formula & case & method & remark & energy relative to the polar Pca21 phase [meV per formula unit] \\
\hline
ZrO2 + 3.12 at.% Ba + 6.25 at.% Ta (cation basis), orthorhombic Pbca, antipolar & stress-free, one quasi-random Zr29Ta2BaO64 cell & r2SCAN+rVV10 & not checked against measurements & -15.3 \\
Hf0.5Zr0.5O2 + 6.25 at.% Sr + 12.5 at.% Ta (cation basis), orthorhombic Pbca, antipolar & stress-free, one quasi-random Hf13Zr13Ta4Sr2O64 cell & r²SCAN & not checked against measurements & -10.5 \\
non-polar orthorhombic (Pbcn) HfO2 with N on 1.56% of the anion sites and H on 1.56% of the anion sites & stress-free, Hf32O62NH cell & DFT-LDA & not checked against measurements & 135.8 \\
monoclinic (P21/c) ZrO2 with Ca on 3.12% of the cation sites, compensating vacancies on 1.56% of the O sites and uncompensated vacancies on 3.12% of the O sites & stress-free, one quasi-random Zr31CaO61 cell & GGA-PBEsol & not checked against measurements; a structure wasn't relaxed in its final electronic state; sensitive to the k-mesh or electronic state & -41.1 \\
Ti-doped t-Hf0.25Zr0.75O2 (P42/nmc, 6.25% Ti on cation sites) & stress-free, one quasi-random Zr23Hf7Ti2O64 cell & DFT-LDA & the same calculation in r2SCAN+rVV10 missed its lab check & 20.6 \\
ZrO2 + 6.25 at.% La + 3.12 at.% Mo (cation basis), orthorhombic Pbca, antipolar & stress-free, one quasi-random Zr29La2MoO64 cell & DFT-LDA & not checked against measurements & -14.1 \\
non-polar orthorhombic (Pbcn) HfO2 with Mg on 6.25% of the cation sites and W on 6.25% of the cation sites & stress-free, one quasi-random Hf28Mg2W2O64 cell & r2SCAN+rVV10 & not checked against measurements & 36.6 \\
monoclinic (P21/c) ZrO2 with Sr on 3.12% of the cation sites and W on 3.12% of the cation sites & stress-free, one quasi-random Zr30SrWO64 cell & DFT-LDA & not checked against measurements & -31.7 \\
centrosymmetric orthorhombic (Pbcn) HfO2 with Sc dopants on 3.12% and V dopants on 3.12% of the metal sites & stress-free, one quasi-random Hf30ScVO64 cell & HSE06 on r2SCAN+rVV10 geometries & not checked against measurements & -17.0 \\
HfO2 with the monoclinic P21/c structure, Ho acceptors on 18.8% of the cation sublattice, O-site vacancies (4.69%) providing charge compensation & stress-free, one quasi-random Hf26Ho6O61 cell & r2SCAN+rVV10 & not checked against measurements; the polar phase is strongly distorted & -1.1 \\
ZrO2 in the tetragonal P42/nmc structure with Tb replacing 18.8% of the cations, charge-balanced by vacancies on 4.69% of the O sites & stress-free, one quasi-random Zr26Tb6O61 cell & GGA-PBEsol & the same calculation in r2SCAN+rVV10 missed its lab check; the polar phase is strongly distorted; a more distorted form of the stress-free polar phase is lower; nearer to cubic than to tetragonal & -69.4 \\
ZrO2 + 6.25 at.% Sc + 3.12 at.% Mo (cation basis), orthorhombic Pbca, antipolar & stress-free, one quasi-random Zr29Sc2MoO64 cell & HSE06 on r2SCAN+rVV10 geometries & not checked against measurements & -2.4 \\